Fe1 Sb1 Se3 in R3, No. 146, neutral Cu_{i}, periodic cell with 30 atoms / DFT (PBEsol) / largest shift of a host atom 0.307 Å